Calculated properties

1. Ag2 Cu1 In1 S4 in I$\bar{4}$, neutral Li at an interstitial site (Li$_\text{i}$), relative to the pure elements, supercell of 32 atoms: HSE06 (remark: doubtful: it includes the strain energy of another functional's geometry) formation energy -2.55 eV
2. Ta3RhCo8 in P2/m, Zr substituting for Ta (next to 10 Co and 2 Rh), 1 in 6: SOGGA density of states N(E) averaged over approximately E$_F$ ± 0.4 eV 1.153 states/eV per atom
3. Li2BrI in Cm, (010) surface, 6.5 Å film: LDA ionisation energy 6.51 eV
4. Co4 Ir1 Pt1 in P$\bar{3}$m1: r2SCAN polycrystalline transverse sound velocity 2.886 km s⁻¹, Debye temperature Θ$_D$ from the average sound velocity 413.7 K
5. Rh3 Sn1 in Pm$\bar{3}$m, In at the Sn position (InSn), substituted fraction x = 1/8: HSE06 density of states N(E) averaged over approximately E$_F$ ± 0.4 eV 0.564 states/eV per atom
6. Ge2 Si2 Ta1 W1 in P4/mmm, (110) surface plane, 4.6 Å thin film: HSE12s+SOC (remark: doubtful: it includes the strain energy of another functional's geometry) surface formation energy 2.03 J/m²
7. C4 Hf2 Ta1 V1 in R$\bar{3}$m: PBEsol density of states N(E) averaged over approximately E$_F$ ± 0.4 eV 0.331 states/eV per atom
8. Au3Ag5 in I-4m2, (100) surface, 8.1 Å film: r2SCAN surface formation energy 1.05 J/m²
9. Bi3 Nb1 O7 in C222$_1$, neutral Nb vacancy (VNb), 44-atom supercell: HISS calculated largest eigenvalue gap in the neighborhood of the Fermi level 1.502 eV, calculated energy separation between the highest filled and lowest empty states 0.000 eV, net spin magnetic moment per cell 1 μ_B, largest atomic spin magnetic moment 0.219 μ_B
10. Sc2SnAs in R-3m: BEEF-vdW density of states N(E) averaged over approximately E$_F$ ± 0.4 eV 0.394 states/eV per atom
11. Mo6 Nb1 Ta5 in Immm, (001) surface plane, 6.8 Å thin film: r2SCAN+SOC WF 4.74 eV
12. RbBeCl3 in Cmc21: TASK directionally averaged hole effective mass (harmonic mean) 2.397 m_0
13. Hf4Ni3P8 in P-4m2: r2SCAN ΔE$_f$ -0.96 eV atom⁻¹
14. Sr3V2O8 in R-3m, Ti substituting for V, 1 in 4: PBEsol substitutional energy 1.61 eV
15. Ga1 Hg1 I1 Te1, Ge at the Ga position (GeGa) in a sheet, substituted fraction x = 1/9: HSE06 (remark: doubtful) electron affinity χ 4.25 eV
16. Cs2 H6 Mn1 Na1 in P$\bar{3}$m1: PBEsol elastic constant C$_{44}$ 3.66 GPa, largest atomic spin magnetic moment 1.690 μ_B, VRH Poisson's ratio 0.240, longitudinal sound speed in the polycrystalline material 2.615 km s⁻¹, polycrystalline transverse sound velocity 1.529 km s⁻¹, Debye temperature Θ$_D$ from the average sound velocity 190.7 K